Calculated properties

When a surface Ni atom (bonded to 9 Ni, and to O of the adsorbate; 0.1 Å above the adsorbate-free surface's top heavy atom; one of 2 alike) beside the adsorbed product of the step MoO2Cl2 → MoO2Cl* + Cl* on pristine Ni(111) (1.20 nm⁻² coverage) is calculated with r2SCAN ΔSCF on r2SCAN+rVV10 geometries (remark: its lab check passed, but had no case like this; the product may have lower forms; about the mean of a spin-split line), the XPS chemical shift of Ni 2p3/2 from the substrate component is -0.04 eV, the initial-state Ni 2p3/2 chemical shift referenced to the substrate signal is -0.14 eV and the Ni 2p3/2 final-state shift vs. the substrate line is 0.10 eV. When a surface Ni atom (bonded to 4 Si, and to C of the adsorbate; 0.2 Å above the adsorbate-free surface's top heavy atom) beside intact adsorbed Cr(CO)6 on bare NiSi (010) substrate (Pnma axes, b < a, c) (0.89 nm⁻² coverage) is calculated with r2SCAN ΔSCF on r2SCAN+rVV10 geometries (remark: its lab check passed, but had no case like this; the thin slab distorts; the surface is metastable, as it has a lower form; at best metastable, as a reacted form is lower), the XPS chemical shift of Ni 2p3/2 from the substrate component is -0.75 eV, the initial-state Ni 2p3/2 chemical shift referenced to the substrate signal is -0.65 eV and the Ni 2p3/2 final-state shift vs. the substrate line is -0.10 eV.